First-principles data

Crystal & Symmetry & System & Theory & Density of states within about 0.2 eV of the Fermi level [states/eV per atom] \\
\hline
Sr$_2$Ir$_2$GeSi & P4mm & - & AM05 & 0.525 \\
Sr$_2$RuS$_4$ & I4/mmm & external pressure of 4 GPa & HSE06 & 0.245 \\